Computed values

compound, space group, system, method, remark, net magnetic moment μ [μ_B/atom]
NbCrCN, #160, -, LDA, -, 0.38
Ag3Co, #25, [100] axis strained uniaxially by +3%, WC, -, 0.41
ZrCrAgTe4, #10, -, PBEsol, -, 0.42
MnPt2Fe, #47, -, LDA, not the ground state, 1.79